DFT results

Compound & Case & Method & Remark & Result \\
\hline
threefold-coordinated Ga atom with one dangling bond and three As neighbours, near the interface between Al2O3 and In0.5Ga0.5As(110) & interface 1 (upper (110) face of In0.5Ga0.5As under Al2O3), 1.1 Å into In0.5Ga0.5As & HSE06 & one site in one model & net spin moment of the cell at charge +1 0.00 μ_B; shortest bond length of the Ga atom, to As, charge state +1 2.387 Å; IAO partial charge on Ga (charge state +1) 0.22 e \\
bare Ru(0001) surface & reaction Ru(chd)(CO)3 → Ru(chd)(CO)2* + CO* (Ru(chd)(CO)3 = tricarbonyl(1,3-cyclohexadiene)ruthenium) at a full inhibitor layer of (dimethylamino)trimethylsilane (bound by SiMe3(NMe2) → SiC5H14N* + ½ H2; 1.9 per nm²), less one molecule per cell,, 1.57 nm² supercell, gas pressure 10 Pa & transition-state theory on r2SCAN+rVV10 & not checked against measurements; the inhibitors move aside, over an unknown barrier; with estimated vibrations & log₁₀ of the net reaction rate per surface site (s⁻¹) at 150 °C, side reactions ignored 4.2; log₁₀ of the net reaction rate per surface site (s⁻¹) at 250 °C, side reactions ignored 4.1; log₁₀ of the net reaction rate per surface site (s⁻¹) at 350 °C, side reactions ignored 4.1 \\